Calculated properties

NaKTeBr$_{6}$ (P312) by rMS-RPBEl → ΔH$_{f}$ -0.98 eV atom⁻¹
BaPbZnO2Br2 (Cm) by GGA-PBEsol → transverse wave speed c$_{T}$ in a polycrystalline solid 1.710 km/s, θ$_{D}$ from the mean sound velocity 201.0 K
Pt3Pd3Ag3AlIn2 (Cmm2) by GGA-PBEsol → calculated energy band gap 0.00 eV
Mo$_{3}$Ta$_{5}$ (Pmm2) by EAM (force field) (remark: without LO-TO splitting) → ω$_{max}$(Γ) 227 cm⁻¹
AlOs$_{3}$ (Fm$\bar{3}$m) by revTPSS → average volume per atom 14.0 A^3/atom
Cd2SnO4 (Pbam), -1.2% biaxial strain in the (100) plane by GW (G0W0 from r2SCAN) → calculated minimum direct energy gap 1.827 eV
MoV$_{5}$Si$_{2}$ (P$\bar{4}$m2) by r2SCAN meta-GGA → a 4.701 Å, lattice parameter c 4.733 Å, density ρ 6.457 g/cm³, avg. NN distance r$_{NN}$ 2.412 Å
CdHg4Se5 (I-4) by r2SCAN meta-GGA → ΔH$_{f}$ -0.35 eV atom⁻¹
CrB-type vanadium monoboride by HISS → D(E) averaged from about 0.2 eV below to about 0.2 eV above E$_{F}$ 0.193 states/eV per atom, mean Fermi speed 4.992 10⁵ m/s
Ga$_{2}$AlInTeSe$_{3}$ (Cm), biaxially strained by +0.8% in the (100) plane by r2SCAN+D3(BJ) → a 16.86 Å, unit-cell parameter b 3.921 Å, lattice parameter c 6.797 Å, density ρ 4.815 g/cm³, avg. NN distance r$_{NN}$ 2.525 Å, minimum distance from In to its nearest neighbors 2.580 Å
La$_{3}$As$_{2}$ (C2/m) by MACE-MPA-0 (machine-learned potential) → average volume per atom 33.7 A^3/atom
Cu$_{5}$Ni (P2/m) by PBEsol+DMFT → calculated energy band gap 0.00 eV
MoB$_{3}$ (molybdenum triboride) (R$\bar{3}$m), biaxially strained by +0.8% in the (0001) plane by HSE06 hybrid DFT → calculated energy band gap 0.00 eV
GaZnCoCu (F$\bar{4}$3m) by GGA-PBEsol → single-crystal elastic constant C12 156.7 GPa, single-crystal elastic constant C44 106.1 GPa, largest atomic spin magnetic moment 0.330 μ_B, ν$_{VRH}$ 0.382
Pd$_{2}$YCa (P4/mmm) by HSE06 hybrid DFT → lowest ω$_{opt}$(Γ) (< 0 if imaginary) 83.24 cm⁻¹
Sn$_{2}$CdI$_{6}$ (C2/m), uniaxially strained by +0.5% along [100] by HISS → calculated minimum direct energy gap 2.772 eV
GaAgZn$_{2}$Ba (I4mm) by HSEsol → max. Γ phonon freq. (computed cell) 187.7 cm⁻¹
BiAuCa$_{2}$ (Fm$\bar{3}$m), biaxially strained by -2.25% in the (001) plane by revTPSS → strain energy E$_{s}$ 9.306 meV atom⁻¹, half-trace of the in-plane stress tensor (compression negative) -2.426 GPa
KSnSeS2 (P1) by DD-r2SCANH → calculated energy band gap 2.84 eV
Al$_{5}$GaAs$_{6}$ (P3m1) by HSE06 hybrid DFT → calculated energy band gap 2.04 eV
AlInCu$_{2}$S$_{3}$Se (P1) by GGA-PBEsol → lowest ω$_{opt}$(Γ) (< 0 if imaginary) 67.49 cm⁻¹
HfTiAg (P4/nmm) by MACE-MPA-0 (machine-learned potential) → bulk modulus B$_{0}$ 110 GPa
Al$_{2}$In$_{3}$P$_{3}$Sb$_{2}$ (R3m), in the In$_{3}$Al$_{2}$P$_{3}$As$_{2}$ lattice by r2SCAN0 → calculated energy band gap 1.32 eV
Ag3SbS2Te2 (C2) by HSE06 hybrid DFT → calculated minimum direct energy gap 0.709 eV